First-principles data

BiI$_{2}$LuO$_{2}$ (space group #99) | DD-r²SCANH with spin-orbit coupling | theoretical band gap 2.70 eV
scandium iridium boride ScIr$_{3}$B$_{2}$ (space group #189) | GGA-PBE | atomic volume 13.3 Å^3/atom
lanthanum magnesium arsenide La$_{6}$Mg$_{2}$As$_{7}$ (space group #148) | r²SCAN | mass per unit volume 5.48 g/cm3 | decomposition energy (negative if stable) 81 meV atom⁻¹ | cohesive energy 4.66 eV/atom | DOS at the Fermi level 0.17 per eV per atom
U-Fe-Os compound U$_{2}$FeOs (space group #198) | r²SCAN | total magnetic moment per atom 0.05 μB per atom
Ni$_{2}$O$_{5}$P (space group #141) | r²SCAN+U | atomic volume 10.4 Å^3/atom
Ge$_{2}$LiMnO$_{6}$ (space group #53) | r²SCAN+U+rVV10 | mass per unit volume 4.52 g/cm3
AgKN$_{2}$O$_{6}$ (space group #146) | r²SCANh | theoretical band gap 3.57 eV
Hf-Fe-Be compound HfFe$_{6}$Be$_{6}$ (space group #71) | r²SCAN | mass per unit volume 6.92 g/cm3 | decomposition energy (negative if stable) 75 meV atom⁻¹ | cohesive energy 4.54 eV/atom | DOS at the Fermi level 0.43 per eV per atom
N$_{2}$SiSr (space group #33) | r²SCAN | mass per unit volume 4.40 g/cm3 | cohesive energy 5.33 eV/atom
cesium sodium cerium fluoride Cs$_{2}$NaCeF$_{6}$ (space group #164) | r²SCAN+U (remark: the magnetic order is undecided) | total magnetic moment per atom 0.10 μB per atom
sodium thallium iodide NaTlI$_{4}$ (space group #22) | GGA-PBE | total magnetic moment per atom 0.00 μB per atom
scandium zirconium fluoride ScZrF$_{6}$ (space group #166) | r²SCAN | mass per unit volume 2.99 g/cm3 | cohesive energy 5.80 eV/atom
cesium palladium sulfide Cs$_{2}$Pd$_{3}$S$_{4}$ (space group #69) | r²SCAN+rVV10 | mass per unit volume 5.08 g/cm3 | decomposition energy (negative if stable) -81 meV atom⁻¹ | cohesive energy 3.92 eV/atom [experiment: Cs2Pd3S4 (C2/m): density 4.93 g/cm³ (pycnometry)]
O$_{6}$P$_{2}$Zn (space group #5) | r²SCAN | ion-clamped dielectric constant (r²SCAN) 2.54
hexagonal Ce$_{2}$O$_{3}$ | r²SCAN | theoretical minimum direct energy gap 0.58 eV [experiment: band gap 2.4 eV]
Cs$_{3}$F$_{5}$O$_{5}$V$_{2}$ (space group #2) | HSE | theoretical minimum direct energy gap 3.84 eV